First-principles data

Task: estimate the rev-vdW-DF2//r2SCAN+rVV10 result for the etch step F2(g) → F (on a further Si and a further Si) + F (on a further Si), with the surface's Si-Si parted (the first reaction of F2 near the Si-Si back bond of (*Si)SiF3; once the site has reacted with 2 F2; Ge in place of one of the site's Si neighbours) on F-terminated Si(100)-(2×1), one F per dimer atom (A = 1.18 nm² per surface cell) (remark: r2SCAN+rVV10 missed its lab check on barriers; a ligand bridges two atoms, which the equation doesn't show; another bond may react more easily; the saddle may be that of another motion).
Answer: reverse reaction barrier 5.52 eV

Q: What does ωB97M-V//r2SCAN+rVV10 give for the reaction O-Mg(C5H5)* + NH3 → O-Mg(NH2)* + CpH (co-reactant's ligand exchange; following O-H* + MgCp2 → O-Mg(C5H5)* + CpH; the grafted Mg is bonded to one O and one OH of the surface) on α-cristobalite SiO2(101) with 4.9 single silanols per nm² (1.63 nm² cell) (remark: r2SCAN+rVV10 missed its lab check on barriers; other bonds change too)?
A: The E_a,rev (from adsorbed products) is 1.81 eV.

Task: estimate the RPBE//r2SCAN+rVV10 result for the etch step *TiCl2 + *Cl → TiCl3(g) (the Ti is an adatom, and takes Cl from the terrace) on (0001) surface of titanium carrying 5.1 Cl per nm² on the terrace (A = 1.19 nm² per surface cell) (remark: not checked against measurements; a higher saddle may lie on the way; its electronic state is in doubt; r2SCAN+rVV10's magnetism here may be an artefact; the product is barely a minimum).
Answer: reverse activation barrier relative to the adsorbed products 0.00 eV

Task: estimate the HSE06-D3(BJ)//r2SCAN+rVV10 result for the reaction Si2H6(g) → SiH3* + SiH3* (dissociative adsorption; SiH3 goes to the P atom and SiH3 to the Si atom) at the two atoms of one dimer (bare Si and bare P) on otherwise hydrogen-covered silicon (001)-(2×1) surface (lateral cell area of 2.36 nm²) (remark: r2SCAN+rVV10 missed its lab check on barriers; its electronic state is in doubt).
Answer: E_a,rev 1.12 eV

Task: estimate the r2SCAN+rVV10 result for an O vacancy near the a-Al₂O₃/c-In₂O₃(001) (bixbyite) interface (4.7 Å into the bixbyite In2O3 from interface 1, total charge 0, reaction: the O vacancy + H2 → 2 H on its cations) (remark: one path at one site in one model; an end point may not be fully relaxed; not checked against measurements).
Answer: E_a,rev 1.32 eV

Q: What does HISS give for a regular O atom near the interface of amorphous HfO2 on amorphous InGa3Zn2O8 (4.0 Å into the amorphous InGa3Zn2O8 from interface 2, total charge +1, reaction: O-H → H on another O, sought towards the channel's middle) (remark: one path at one site in one model; the products have a lower arrangement; not checked against measurements)?
A: The E_a,rev is 0.19 eV and the ΔE = E_final − E_initial is 1.08 eV.

Task: estimate the rev-vdW-DF2//r2SCAN+rVV10 result for the etch step (*N)2(*NH)Si(NH2) + HF(g) + HF(g) → (*N)2(*NH)SiF + HF(g) + NH3(g) (HF replacing NH2, with a second HF as the proton's relay) on β-Si3N4(0001) with 6.0 NH2 and 6.0 NH per nm² (1.50 nm² cell) (remark: r2SCAN+rVV10 missed its lab check on barriers; a higher saddle may lie on the way; the saddle covers only a later part of the step; the saddle covers only part of the step).
Answer: reverse activation barrier relative to the adsorbed products 1.23 eV

Q: What does ωB97M-V//r2SCAN+rVV10 give for the reaction SiH4(g) → SiH3* + H* (dissociative adsorption; SiH3 goes to the Ga adatom and H to the Ga rest atom) at an adatom and the nearest rest atom (bare Ga and bare Ga) on bare GaN(0001)-2×2 surface with Ga adatoms (lateral cell area of 1.05 nm²) (remark: r2SCAN+rVV10 missed its lab check on barriers; other bonds change too; the product isn't quite the equation's)?
A: The E_a,rev is 1.34 eV.

Q: What does HSE06 give for a C dangling bond (backed by three Si, a C adatom over a second-layer C) near the interface of nitrided SiO2 on the polar faces of 4H-SiC (0.5 Å into the amorphous SiO2 from interface 1, the Si face, (0001), of 4H-SiC against nitrided SiO2, total charge +1, reaction: C-H + H in a bond of the channel → bare C + H2) (remark: one path at one site in one model; the bonds that change differ from those named; an end point may not be fully relaxed; more than one step, with one saddle converged; the path dips below its end; this method missed its lab check)?
A: The E_a,rev is 1.23 eV.

Task: estimate the RPBE//r2SCAN+rVV10 result for the etch step *HfF4 + HCl(g) → *HfF4-Cl + H (on 1 O) (HCl splitting its H-Cl bond) on amorphous HfO₂ surface with an F coverage of 6.7 nm⁻² (Hf site with initial d(Hf–O) = 1.96, 2.03, 2.03 Å and d(Hf–F) = 2.16, 2.18, 2.25, 2.43 Å, 1.19 nm² supercell) (remark: not checked against measurements; a barrierless path may exist; a higher saddle may lie on the way; one patch of a glass that a learned potential made; one site of one small amorphous model; other bonds change too; the product isn't quite the equation's; the saddle covers only a later part of the step; the saddle covers only part of the step; the saddle may be that of another motion; the surface is metastable, as it has a lower form).
Answer: reverse reaction barrier 0.49 eV

Q: What does HISS give for O-vacancy defect near the interface of an amorphous HfO₂ film on amorphous In₂O₃ (6.5 Å into the amorphous In2O3 from interface 1, total charge +2, reaction: H in the O vacancy + H on a nearby anion → the vacancy + H2) (remark: one path at one site in one model; may include a change elsewhere in the stack; the products have a lower arrangement; not checked against measurements)?
A: The E_a,rev is 0.72 eV.

Task: estimate the HSE06 result for a Ga dangling bond back-bonded to three N atoms near the interface of SiO₂ on the polar faces of Al₀.₂₅Ga₀.₇₅N (0.6 Å into the Al0.25Ga0.75N from interface 1, the metal face, (0001), of Al0.25Ga0.75N against SiO2, total charge 0, reaction: Ga• + HCl → Ga-Cl + H) (remark: one path at one site in one model; the released atom ends up bonded, not free; an end point may not be fully relaxed; may include a change elsewhere in the stack; more than one step, with one saddle converged; not checked against measurements).
Answer: E_a,rev 0.99 eV

Q: What does HSE06 give for an O vacancy near the interface of amorphous HfO2 on amorphous SiO2 (0.6 Å into the amorphous HfO2 from interface 2, total charge +1, reaction: H in the O vacancy → the vacancy + H on a nearby anion) (remark: one path at one site in one model; an end point may not be fully relaxed; more than one step, with one saddle converged; the products have a lower arrangement; not checked against measurements)?
A: The E_a,rev is 0.04 eV.

Task: estimate the RPBE result for a Ga dangling bond with two Sb and one O back-bond near the Al₂O₃/Ga-terminated GaSb(001) interface (0.2 Å into the GaSb from interface 1, the upper cation-terminated (001) face of GaSb against Al2O3, total charge 0, reaction: Ga• + H2 → Ga-H + H) (remark: one path at one site in one model; the released atom ends up bonded, not free; the products have a lower arrangement; not checked against measurements).
Answer: E_a,rev 0.50 eV and ΔE = E_final − E_initial 0.76 eV

Q: What does HSE06-D3(BJ)//r2SCAN+rVV10 give for the etch step HBr(g) → Br (on 1 Ti) + H (on 1 O) (HBr splitting its H-Br bond, starting over Ti and O) on fluorinated anatase TiO2(001), with 4.7 terminal F per nm² (A = 1.28 nm² per surface cell) (remark: not checked against measurements; a higher saddle may lie on the way; the saddle covers only a later part of the step; the saddle covers only part of the step)?
A: The reverse reaction barrier is 0.76 eV.

Q: What does r2SCAN give for V_O near the a-SiO₂/a-InGaZnO₄ interface, model 2 (0.5 Å into the amorphous SiO2 from interface 2, total charge +2, reaction: H in the O vacancy + H on a nearby anion → the vacancy + H2) (remark: one path at one site in one model; not checked against measurements)?
A: The E_a,rev is 0.67 eV.

Task: estimate the RPBE//r2SCAN+rVV10 result for the etch step (*Si)SiCl3 + H(g) → *Si• + SiHCl3(g) (H• breaking the last Si-Si back bond; once the site has reacted with 2 Cl2) on Si₀.₅Ge₀.₅(100)-(2×1) slab with every dimer atom bonded to a single Cl (A = 1.22 nm² per surface cell) (remark: r2SCAN+rVV10 missed its lab check on barriers; includes the strain of a crowded layer; one random arrangement of the alloy; other bonds change too; semilocal DFT tends to lower or remove radicals' barriers; the saddle covers only part of the step).
Answer: reverse activation barrier relative to the adsorbed products 5.47 eV

Q: What does HSE06 give for a regular Si-O bond near the interface of HfO2/SiO2 on Si0.75Ge0.25(001) strained to Si (0.5 Å into the amorphous SiO2 from interface 1, the upper (001) face of Si0.75Ge0.25 against SiO2, total charge 0, reaction: Si-O + H2 → Si-H + H-O) (remark: one path at one site in one model; may include a change elsewhere in the stack; not checked against measurements)?
A: The E_a,rev is 1.04 eV.

Q: What does r2SCAN+rVV10 give for an N(Si)2 dangling-bond defect near the interfaces of Si₃N₄ with the polar faces of GaN (5.5 Å into the amorphous Si3N4 from interface 1, the Ga face, (0001), of GaN against Si3N4, total charge 0, reaction: N• + H2 → N-H + H) (remark: one path at one site in one model; the released atom ends up bonded, not free; not checked against measurements)?
A: The E_a,rev is 1.08 eV.

Task: estimate the LC-ωPBE result for an N(Si)2 dangling-bond defect near the interfaces of Si₃N₄ with the polar faces of Al₀.₂₅Ga₀.₇₅N (5.5 Å into the amorphous Si3N4 from interface 1, the metal face, (0001), of Al0.25Ga0.75N against Si3N4, total charge 0, reaction: N• + H2 → N-H + H) (remark: one path at one site in one model; an end point may not be fully relaxed; more than one step, with one saddle converged; the path dips below its end; not checked against measurements).
Answer: E_a,rev 1.26 eV

Task: estimate the LC-ωPBE result for a Si dangling bond (backed by three Si, a centre of the Pb family) near the interface of SiO₂ on (110)-oriented Si (0.9 Å into the Si from interface 1, total charge 0, reaction: Si• + NH3 → Si-NH2 + H) (remark: one path at one site in one model; the released atom ends up bonded, not free; an end point may not be fully relaxed; more than one step, with one saddle converged; not checked against measurements).
Answer: E_a,rev 0.80 eV

Task: estimate the HISS result for an O vacancy near the interface of Al2SiO5 on GaN(0001) (0.8 Å into the amorphous Al2SiO5 from interface 1, the Ga face, (0001), of GaN against Al2SiO5, total charge +1, reaction: H in the O vacancy → the vacancy + H on a nearby anion) (remark: one path at one site in one model; the products have a lower arrangement; not checked against measurements).
Answer: E_a,rev 1.35 eV and ΔE = E_final − E_initial 1.61 eV

Q: What does r2SCAN+rVV10 give for an N dangling bond (backed by two Ga and one Al) near the interface of Al2O3 on Al0.25Ga0.75N(0001) (1.1 Å into the Al0.25Ga0.75N from interface 2, the N face, (000-1), of Al0.25Ga0.75N against Al2O3, total charge 0, reaction: N• + H2 → N-H + H) (remark: one path at one site in one model; a doubtful saddle; no saddle lies above both ends; not checked against measurements)?
A: The E_a,rev is 0.54 eV.

Q: What does HSE06 give for normal Zn-O bond near the interface of a-Al₂O₃ on a-InGaZn₄O₇ (0.2 Å into the amorphous Al2O3 from interface 1, total charge 0, reaction: among the atoms of Zn-O + HF, a step that breaks Zn-O, O-H, O-Al, Al-O, Al-O, Al-O, Al-O and F-H and forms Ga-O, O-Al, O-Al, O-Al, Al-O, Al-F, Al-O, Al-O, Al-O, Al-F, Al-O and O-H) (remark: one path at one site in one model; a more direct path may be much lower; an end point may not be fully relaxed; may include a change elsewhere in the stack; more than one step, with one saddle converged; the products have a lower arrangement; not checked against measurements)?
A: The E_a,rev is 0.90 eV.